DFT results

At the r2SCAN level, UMnNa₂N₄ [P2/m] shows an average net Bader charge per Na atom of 0.84 e, an average net Bader charge per Mn atom of 1.60 e, an average net Bader charge per U atom of 2.47 e and an average net Bader charge per N atom of -1.44 e.
At the r2SCAN level, Ba7Sr5W4N16 [P21] shows an average net Bader charge per Ba atom of 1.43 e, an average net Bader charge per Sr atom of 1.50 e, an average net Bader charge per W atom of 2.26 e and an average net Bader charge per N atom of -1.66 e.